ordered Ba0.25Sr0.25Ca0.5O [P4/mmm] | r²SCAN (remark: doubtful: the cell and its end members may not have kept one structure) | energy of mixing from BaSr3O4 and BaCa3O4 in the Pm-3m structure 16.72 meV/atom